[HSE06 on r2SCAN geometries] a-InGaZnO₄ (cooling rate 270 K/ps), O atom (bonded to 2 In and 1 Ga; 2.99 Å from the defect) at interstitial H (charge -1; as H on metal; nearest metals In at 1.9 Å, In at 1.9 Å, Zn at 2.9 Å, Ga at 3.1 Å and Zn at 3.7 Å) (remark: such values missed their lab check; a learned potential made the glass; usually not the lowest form at this charge): nuclear quadrupole coupling constant C_Q of ¹⁷O = 5.79 MHz
[HSE06 on r2SCAN geometries] amorphous In-Ga-Zn oxide (In:Ga:Zn = 3:1:2), O atom (bonded to 3 In; 3.12 Å from the defect) at an O vacancy holding one H (charge +1; as H on metal; the missing O was bonded to 3 In and 1 Zn; nearest metals Zn at 2.0 Å, In at 2.2 Å, In at 2.5 Å, In at 2.5 Å and In at 3.6 Å) (remark: such values missed their lab check; a learned potential made the glass): nuclear quadrupole coupling constant C_Q of ¹⁷O = 5.80 MHz
[r2SCAN] amorphous 2:1:2 indium-gallium-zinc oxide, O atom (bonded to 2 In, 1 Ga and 1 Zn; 2.90 Å from the defect) at an O vacancy holding one H (charge +1; as H on metal; the missing O was bonded to 2 In, 1 Ga and 1 Zn; nearest metals Zn at 1.9 Å, In at 2.2 Å, Ga at 2.4 Å, In at 2.6 Å and Zn at 3.1 Å) (remark: such values missed their lab check; a learned potential made the glass): nuclear quadrupole coupling constant C_Q of ¹⁷O = -1.96 MHz, EFG tensor asymmetry = 0.39
[r2SCAN] amorphous 1:4:1 indium-gallium-zinc oxide, O atom (bonded to 1 In and 2 Ga; 3.95 Å from the defect) at interstitial H (charge +1; as a hydroxyl; nearest metals Ga at 2.5 Å, Ga at 2.5 Å, Ga at 2.7 Å, Ga at 2.7 Å and Ga at 2.8 Å) (remark: such values missed their lab check; a learned potential made the glass): nuclear quadrupole coupling constant C_Q of ¹⁷O = 5.41 MHz, EFG tensor asymmetry = 0.30
[HSE06 on r2SCAN geometries] amorphous 5:1:6 indium-gallium-zinc oxide, O atom (bonded to 3 In and 1 Zn; 2.91 Å from the defect) at an O vacancy (charge 0; the missing O was bonded to 2 In and 2 Zn; nearest metals Zn at 2.1 Å, In at 2.3 Å, Zn at 2.3 Å, In at 2.5 Å and Zn at 2.9 Å) (remark: such values missed their lab check; a learned potential made the glass; it may ionize in a larger cell): nuclear quadrupole coupling constant C_Q of ¹⁷O = 2.03 MHz
[HSE06 on r2SCAN geometries] amorphous 3:1:1 indium-gallium-zinc oxide, O atom (bonded to 3 In and 1 Ga; 2.81 Å from the defect) at an O vacancy (charge 0; the missing O was bonded to 3 In and 1 Ga; nearest metals In at 1.7 Å, Ga at 1.7 Å, In at 2.6 Å, In at 2.8 Å and In at 3.5 Å) (remark: such values missed their lab check; a learned potential made the glass): nuclear quadrupole coupling constant C_Q of ¹⁷O = -2.97 MHz
[LAK on r2SCAN geometries] In₂O₃ (amorphous), O atom (bonded to 4 In; 2.96 Å from the defect) at interstitial H (charge +1; as a hydroxyl; nearest metals In at 2.4 Å, In at 2.4 Å, In at 2.8 Å, In at 2.9 Å and In at 3.3 Å) (remark: such values missed their lab check; a learned potential made the glass): nuclear quadrupole coupling constant C_Q of ¹⁷O = 4.07 MHz
[LAK on r2SCAN geometries] Ga₂O₃ (amorphous), O atom (bonded to 3 Ga at 1.89 to 1.94 Å) (the lower in coupling of 2 such), defect-free quenched configuration #3 (remark: such values missed their lab check; a learned potential made the glass): nuclear quadrupole coupling constant C_Q of ¹⁷O = 5.28 MHz
[LAK on r2SCAN geometries] amorphous 4:2:3 indium-gallium-zinc oxide, O atom (bonded to 2 In and 2 Zn; 3.13 Å from the defect) at an O vacancy (charge 0; the missing O was bonded to 1 In, 1 Ga and 1 Zn; nearest metals Ga at 1.6 Å, Zn at 1.7 Å, In at 2.3 Å, In at 3.0 Å and Zn at 3.1 Å) (remark: such values missed their lab check; a learned potential made the glass): nuclear quadrupole coupling constant C_Q of ¹⁷O = -2.70 MHz
[HSE06 on r2SCAN geometries] amorphous 2:1:1 indium-gallium-zinc oxide, O atom (bonded to 1 Ga and 2 Zn; 3.32 Å from the defect) at interstitial H (charge -1; as H on metal; nearest metals In at 1.8 Å, Ga at 2.4 Å, In at 2.6 Å, In at 3.2 Å and Zn at 3.4 Å) (remark: such values missed their lab check; a learned potential made the glass; usually not the lowest form at this charge; includes a lasting rearrangement of the glass): nuclear quadrupole coupling constant C_Q of ¹⁷O = 5.48 MHz
[r2SCAN] amorphous In-Zn oxide (In:Zn = 1:1), O atom (bonded to 1 In and 3 Zn; 3.68 Å from the defect) at interstitial H (charge +1; as a hydroxyl; nearest metals In at 2.3 Å, Zn at 2.5 Å, In at 2.6 Å, In at 2.6 Å and In at 2.9 Å) (remark: such values missed their lab check; a learned potential made the glass): nuclear quadrupole coupling constant C_Q of ¹⁷O = 1.51 MHz, EFG tensor asymmetry = 0.66
[HSE06 on r2SCAN geometries] amorphous 2:2:1 indium-gallium-zinc oxide, O atom (bonded to 1 Ga and 2 Zn at 1.85 to 2.00 Å), defect-free quenched configuration #7 (remark: such values missed their lab check; a learned potential made the glass): nuclear quadrupole coupling constant C_Q of ¹⁷O = 3.53 MHz
[HSE06 on r2SCAN geometries] amorphous 1:1:4 indium-gallium-zinc oxide, O atom (bonded to 2 Ga and 1 Zn; 3.43 Å from the defect) at an O vacancy holding one H (charge -1; as H on metal; the missing O was bonded to 4 Zn; nearest metals Zn at 1.5 Å, Zn at 1.7 Å, In at 2.1 Å, Zn at 2.7 Å and Zn at 3.3 Å) (remark: such values missed their lab check; a learned potential made the glass; it may ionize in a larger cell; metals trap two of the electrons, and in HSE06 such forms are almost never as stable as charge +1): nuclear quadrupole coupling constant C_Q of ¹⁷O = 5.16 MHz
[HSE06 on r2SCAN geometries] non-crystalline In-Ga oxide of metal composition In:Ga = 3:1, O atom (bonded to 1 In and 2 Ga; 3.00 Å from the defect) at an O vacancy holding one H (charge -1; as H on metal; the missing O was bonded to 1 In and 2 Ga; nearest metals Ga at 1.7 Å, Ga at 1.9 Å, In at 2.0 Å, In at 3.2 Å and Ga at 3.2 Å) (remark: such values missed their lab check; a learned potential made the glass; it may ionize in a larger cell; metals trap two of the electrons, and in HSE06 such forms are almost never as stable as charge +1): nuclear quadrupole coupling constant C_Q of ¹⁷O = 4.71 MHz
[r2SCAN with semicore states] amorphous In-Ga oxide (In:Ga = 1:5), O atom (bonded to 1 In and 3 Ga at 1.93 to 2.11 Å), defect-free, quenched sample 2 (remark: such values missed their lab check; a learned potential made the glass): nuclear quadrupole coupling constant C_Q of ¹⁷O = 1.59 MHz
[HSE06 on r2SCAN geometries] non-crystalline In-Zn oxide of metal composition In:Zn = 1:2, O atom (bonded to 1 In and 2 Zn; to 2 In and 2 Zn without the defect; 2.78 Å from the defect) at an O vacancy (charge +2; the missing O was bonded to 3 In and 2 Zn; nearest metals Zn at 2.2 Å, In at 2.4 Å, In at 2.4 Å, Zn at 2.4 Å and In at 2.6 Å) (remark: such values missed their lab check; a learned potential made the glass): nuclear quadrupole coupling constant C_Q of ¹⁷O = -2.69 MHz
[r2SCAN] amorphous 1:2:1 indium-gallium-zinc oxide, O atom (bonded to 1 In and 2 Ga at 1.90 to 2.17 Å), defect-free quenched configuration #1 (remark: such values missed their lab check; a learned potential made the glass): nuclear quadrupole coupling constant C_Q of ¹⁷O = 5.00 MHz, EFG tensor asymmetry = 0.20
[HSE06 on r2SCAN geometries] amorphous 5:1:3 indium-gallium-zinc oxide, O atom (bonded to 1 Ga and 3 Zn; 3.39 Å from the defect) at an O vacancy (charge +2; the missing O was bonded to 1 Ga and 2 Zn; nearest metals Zn at 2.4 Å, Zn at 2.5 Å, Ga at 2.7 Å, In at 2.9 Å and Ga at 3.4 Å) (remark: such values missed their lab check; a learned potential made the glass; the sign means little, as η is near 1): nuclear quadrupole coupling constant C_Q of ¹⁷O = -1.93 MHz
[LAK on r2SCAN geometries] amorphous 10:1:1 indium-gallium-zinc oxide, O atom (bonded to 3 In and 1 Zn; 3.73 Å from the defect) at interstitial H (charge +1; as a hydroxyl; nearest metals Zn at 2.2 Å, In at 2.5 Å, In at 2.6 Å, In at 2.7 Å and In at 2.9 Å) (remark: such values missed their lab check; a learned potential made the glass; the sign means little, as η is near 1): nuclear quadrupole coupling constant C_Q of ¹⁷O = -1.29 MHz
[LAK on r2SCAN geometries] non-crystalline Ga-Zn oxide of metal composition Ga:Zn = 5:1, O atom (neighbours Ga at 1.85 Å (which has 5 O), Ga at 1.89 Å (5 O), Ga at 1.89 Å (5 O); 3.82 Å from the defect) at an O vacancy holding one H (charge -1; as H on metal; the missing O was bonded to 2 Ga and 1 Zn; nearest metals Ga at 1.2 Å, Ga at 1.8 Å, Zn at 2.5 Å, Ga at 3.3 Å and Ga at 3.3 Å) (remark: such values missed their lab check; a learned potential made the glass; metals trap two of the electrons, and in HSE06 such forms are almost never as stable as charge +1; the sign means little, as η is near 1): nuclear quadrupole coupling constant C_Q of ¹⁷O = 3.70 MHz, EFG tensor asymmetry = 0.97
[LAK on r2SCAN geometries] non-crystalline In-Ga oxide of metal composition In:Ga = 2:1, O atom (bonded to 4 In; 3.29 Å from the defect) at an O vacancy holding two H (charge +2; as one H on metal and a hydroxyl; the missing O was bonded to 4 In; nearest metals In at 2.1 Å, In at 2.2 Å, In at 2.3 Å, In at 2.6 Å and In at 3.6 Å) (remark: such values missed their lab check; a learned potential made the glass): nuclear quadrupole coupling constant C_Q of ¹⁷O = -1.94 MHz
[HSE06 on r2SCAN geometries] non-crystalline In-Zn oxide of metal composition In:Zn = 1:3, O atom (bonded to 3 In and 1 Zn; 2.91 Å from the defect) at an O vacancy holding two H (charge 0; as two H on metals; the missing O was bonded to 1 In and 3 Zn; nearest metals Zn at 1.9 Å, Zn at 2.1 Å, Zn at 2.2 Å, In at 2.3 Å and Zn at 3.0 Å) (remark: such values missed their lab check; a learned potential made the glass): nuclear quadrupole coupling constant C_Q of ¹⁷O = -2.09 MHz
[LAK on r2SCAN geometries] amorphous In-Ga-Zn oxide (In:Ga:Zn = 1:3:6), O atom (bonded to 4 Zn; 2.86 Å from the defect) at an O vacancy holding one H (charge +1; as H on metal; the missing O was bonded to 2 Ga and 2 Zn; nearest metals Ga at 1.8 Å, Ga at 2.3 Å, Zn at 2.3 Å, Zn at 2.5 Å and Zn at 3.2 Å) (remark: such values missed their lab check; a learned potential made the glass): nuclear quadrupole coupling constant C_Q of ¹⁷O = 2.65 MHz